amorphous InGaZnO<sub>4</sub> (a-InGaZnO<sub>4</sub>), Ga atom (with a share of the trapped electrons; neighbours O at 1.87, 1.89 and 1.96 Å; nearest metal In at 2.63 Å; 1.69 Å from the defect) at an O vacancy (charge 0; the missing O was bonded to 2 In and 1 Ga; nearest metals Ga at 1.7 Å, In at 1.9 Å, In at 2.7 Å, In at 3.5 Å and In at 3.6 Å) by r2SCAN ΔSCF (remark: not checked against measurements; a learned potential made the glass) -> Ga 2p XPS binding energy shift vs. the mean over Ga atoms in the defect-free film -0.60 eV
amorphous phase of In-Ga-Zn-O with 1:3:2 cation stoichiometry, Ga atom (neighbours O at 1.83, 1.83 and 1.84 Å; H at 1.68 Å; nearest metal Ga at 2.93 Å; 1.68 Å from the defect) at an O vacancy holding one H (charge -1; as H on metal; the missing O was bonded to 1 In and 2 Ga; nearest metals Ga at 1.8 Å, Ga at 2.0 Å, Ga at 2.8 Å, In at 3.0 Å and Zn at 3.3 Å) by r2SCAN ΔSCF (remark: not checked against measurements; a learned potential made the glass; metals trap two of the electrons, and in HSE06 such forms are almost never as stable as charge +1; includes a lasting rearrangement of the glass; without the cell's charged background, about 0.2 eV higher per unit of positive charge) -> Ga 2p XPS binding energy shift vs. the mean over Ga atoms in the defect-free film 0.10 eV
amorphous In-Ga-Zn oxide (In:Ga:Zn = 2:1:1), Ga atom (neighbours O at 1.79, 1.83, 1.85 and 1.89 Å; nearest metal Zn at 3.06 Å), defect-free, quenched sample 5 by HSE06 ΔSCF on r2SCAN geometries (remark: not checked against measurements; a learned potential made the glass) -> Ga 2p XPS binding energy shift vs. the mean over Ga atoms in the defect-free film -0.25 eV
amorphous Al<sub>2</sub>O<sub>3</sub> layer on beta-Ga<sub>2</sub>O<sub>3</sub>(-201), Ga atom (bonded to 6 O at 1.91 to 2.18 Å; 2.2 Å into the β-Ga2O3 from the interface) in a stack by r2SCAN ΔSCF on HSE06 geometries (remark: atoms' shifts narrowly missed their lab check; one small model of the interface; the glass has partly ordered) -> Ga 2p photoemission peak shift on the binding-energy scale, measured from the mean position inside the β-Ga<sub>2</sub>O<sub>3</sub> -0.05 eV
amorphous phase of In-Ga-Zn-O with 4:2:3 cation stoichiometry, Ga atom (neighbours O at 1.82, 1.83, 1.91 and 1.99 Å; nearest metal Zn at 2.89 Å; 2.32 Å from the defect) at an O vacancy (charge +2; the missing O was bonded to 2 In, 1 Ga and 1 Zn; nearest metals In at 2.0 Å, Zn at 2.3 Å, Ga at 2.3 Å, In at 2.7 Å and In at 3.4 Å) by r2SCAN ΔSCF (remark: not checked against measurements; a learned potential made the glass; the structure isn't a minimum in HSE06; without the cell's charged background, about 0.2 eV higher per unit of positive charge) -> Ga 2p XPS binding energy shift vs. the mean over Ga atoms in the defect-free film 0.47 eV
amorphous phase of In-Ga-Zn-O with 1:2:1 cation stoichiometry, Ga atom (with a share of the trapped electrons; neighbours O at 1.87, 1.88 and 1.93 Å; nearest metal In at 2.56 Å; 4.06 Å from the defect) at interstitial H (charge -1; as a hydroxyl; nearest metals Zn at 2.3 Å, Ga at 2.4 Å, Zn at 2.9 Å, In at 2.9 Å and Ga at 3.0 Å) by HSE06 ΔSCF on r2SCAN geometries (remark: not checked against measurements; a learned potential made the glass; metals trap two of the electrons, and in HSE06 such forms are almost never as stable as charge +1; includes a lasting rearrangement of the glass; without the cell's charged background, about 0.2 eV higher per unit of positive charge) -> Ga 2p XPS binding energy shift vs. the mean over Ga atoms in the defect-free film -0.52 eV
amorphous InGa<sub>3</sub>Zn<sub>2</sub>O<sub>8</sub> with an amorphous HfO<sub>2</sub> overlayer, Ga atom (bonded to 5 O at 1.82 to 2.03 Å; 4.1 Å from the defect's centre; 2.2 Å into the amorphous InGa3Zn2O8 from the interface) at C on O's site with added H (charge +4; spin moment 1 μB; 1.0 Å into the amorphous InGa3Zn2O8 from the interface) in a stack by HSE06 ΔSCF (remark: atoms' shifts narrowly missed their lab check; one small model of the interface; the mean of any spin-split line; includes a wider rearrangement of the stack; atoms move off their sites; a lower structure may be missing) -> gallium 2p binding energy minus its average over the interior of the amorphous InGa<sub>3</sub>Zn<sub>2</sub>O<sub>8</sub> lacking the defect -0.01 eV
Al<sub>2</sub>O<sub>3</sub> on (0001)-oriented Al<sub>0.25</sub>Ga<sub>0.75</sub>N, Ga atom (bonded to 1 O at 1.84 Å and 3 N at 1.93 to 1.95 Å; 1.1 Å into the Al0.25Ga0.75N from the interface at the Ga face (0001) of Al0.25Ga0.75N) in a stack by r2SCAN ΔSCF on HSE06 geometries (remark: atoms' shifts narrowly missed their lab check; one small model of the interface; the glass has partly ordered) -> ΔE<sub>B</sub>(Ga 2p) referenced to the average line position inside the Al<sub>0.25</sub>Ga<sub>0.75</sub>N 0.21 eV